Calculations on C₁₅H₁₅Cl₅Cu₅N₃S₃ in Cm with r2SCAN+rVV10 shifted to the HSE06 gap yield a theoretical absorption threshold measured from the band-gap energy of 0.12 eV, a direct optical absorption onset E_onset at 10 μm⁻¹ of 2.85 eV, an α_dir(589 nm) of 0.00 per μm and a limiting efficiency of a 0.5-micrometre-thick solar cell based on the direct absorption spectrum of 8.3 %.
Calculations on Ca₂YTaN₄ in P2/m with r2SCAN shifted to the HSE06 gap yield a theoretical absorption threshold measured from the band-gap energy of 1.05 eV, a direct optical absorption onset E_onset at 10 μm⁻¹ of 2.14 eV, an α_dir(589 nm) of 8.9 per μm and a limiting efficiency of a 0.5-micrometre-thick solar cell based on the direct absorption spectrum of 12.5 %.
Calculations on UOAt in P4/nmm with r2SCAN+rVV10 shifted to the HSE06 gap yield a theoretical absorption threshold measured from the band-gap energy of 0.22 eV, a direct optical absorption onset E_onset at 10 μm⁻¹ of 1.76 eV, an α_dir(589 nm) of 15 per μm and a limiting efficiency of a 0.5-micrometre-thick solar cell based on the direct absorption spectrum of 24.9 %.
With r2SCAN shifted to the HSE06 gap, we obtain for Na₄RhPu₃S₈ in R3̄m a theoretical absorption threshold measured from the band-gap energy of 0.23 eV, a direct optical absorption onset E_onset at 10 μm⁻¹ of 1.75 eV, an α_dir(589 nm) of 27 per μm and a limiting efficiency of a 0.5-micrometre-thick solar cell based on the direct absorption spectrum of 26.1 %.
Calculations on Na₂EuMgSb₂ in Pmc2₁ with r2SCAN+rVV10 shifted to the HSE06 gap yield a theoretical absorption threshold measured from the band-gap energy of 0.03 eV, a direct optical absorption onset E_onset at 10 μm⁻¹ of 1.81 eV, an α_dir(589 nm) of 8.0 per μm and a limiting efficiency of a 0.5-micrometre-thick solar cell based on the direct absorption spectrum of 30.3 %.
Calculations on SrCaZnSbAs in Cmc21 with r2SCAN+rVV10 shifted to the HSE06 gap yield a theoretical absorption threshold measured from the band-gap energy of 0.51 eV, a direct optical absorption onset E_onset at 10 μm⁻¹ of 2.48 eV, an α_dir(589 nm) of 2.6 per μm and a limiting efficiency of a 0.5-micrometre-thick solar cell based on the direct absorption spectrum of 17.8 %.
Calculations on Li₃Eu₂NbN₄ in C2/c with r2SCAN shifted to the HSE06 gap yield a theoretical absorption threshold measured from the band-gap energy of 0.06 eV, a direct optical absorption onset E_onset at 10 μm⁻¹ of 1.97 eV, an α_dir(589 nm) of 17 per μm and a limiting efficiency of a 0.5-micrometre-thick solar cell based on the direct absorption spectrum of 25.8 %.
Calculations on BaSrPBr in R3m with r2SCAN+rVV10 shifted to the HSE06 gap yield a theoretical absorption threshold measured from the band-gap energy of 0.04 eV, a direct optical absorption onset E_onset at 10 μm⁻¹ of 2.62 eV, an α_dir(589 nm) of 0.67 per μm and a limiting efficiency of a 0.5-micrometre-thick solar cell based on the direct absorption spectrum of 19.6 %.
With r2SCAN+rVV10 shifted to the HSE06 gap, we obtain for Tl₂US₂Br₄ in C2/m a theoretical absorption threshold measured from the band-gap energy of 0.27 eV, a direct optical absorption onset E_onset at 10 μm⁻¹ of 2.86 eV, an α_dir(589 nm) of 0.00 per μm and a limiting efficiency of a 0.5-micrometre-thick solar cell based on the direct absorption spectrum of 8.5 %.
Calculations on C₁₅H₆BrNO₃ in P1̄ with r2SCAN+rVV10 shifted to the HSE06 gap yield a theoretical absorption threshold measured from the band-gap energy of 0.45 eV, a direct optical absorption onset E_onset at 10 μm⁻¹ of 2.69 eV, an α_dir(589 nm) of 0.00 per μm and a limiting efficiency of a 0.5-micrometre-thick solar cell based on the direct absorption spectrum of 7.4 %.
With r2SCAN+rVV10 shifted to the HSE06 gap, we obtain for Na₂Pb₃NpSe₆ in C2/m a theoretical absorption threshold measured from the band-gap energy of 0.19 eV, a direct optical absorption onset E_onset at 10 μm⁻¹ of 2.78 eV, an α_dir(589 nm) of 5.8 per μm and a limiting efficiency of a 0.5-micrometre-thick solar cell based on the direct absorption spectrum of 23.6 %.
With r2SCAN+U+rVV10 shifted to the HSE06 gap, we obtain for Ge₂MoF₈ in P1̄ a theoretical absorption threshold measured from the band-gap energy of 1.00 eV, a direct optical absorption onset E_onset at 10 μm⁻¹ of 5.04 eV, an α_dir(589 nm) of 0.00 per μm and a limiting efficiency of a 0.5-micrometre-thick solar cell based on the direct absorption spectrum of 3.8 %.